DFT results

[PBEsol on HSE06 geometries] zincite (ZnO), vacancy-Si pair (V_Zn–Si_Zn), charge +1, spin 1/2, about C1 symmetry, nucleus: Zn with 4 O at 1.93 to 2.01 Å, 2.01 Å from the atom with the most spin: eQV_zz/h (⁶⁷Zn) = 8.76 MHz, site spin magnetisation (Voronoi-cell integration) = 0.017 electrons
[DD-PBE0 on HSE06 geometries] ZnGaInO4 (space group P2/m, monoclinic), F-Si pair (F_i–Si_Ga), Ga and Zn ordered in rows, charge +1, spin 1/2, about C1 symmetry, nucleus: Zn with 5 O at 1.95 to 2.17 Å, 2.0 Å from the atom with the most spin (remark: a lower, rearranged state exists): eQV_zz/h (⁶⁷Zn) = -23.0 MHz, site spin magnetisation (Voronoi-cell integration) = -0.004 electrons